DFT results

| Crystal | Symmetry | Method | Remark | Result |
|---|---|---|---|---|
| Ag2SiS3 | Cmc2_1, No. 36 | LMBJ | - | theoretical band gap 2.1 eV |
| BeRbBr3 | Cmc2_1, No. 36 | r2SCAN meta-GGA | - | mean electron effective mass 0.38 electron masses |
| Al2Ca2Se5 | Ima2, No. 46 | DFT-LDA | - | mean electron effective mass 0.44 electron masses |
| NaSeO4 | P-1, No. 2 | HSE06 hybrid DFT | doubtful | hole mass (harmonic mean over directions) 8.361 m_e |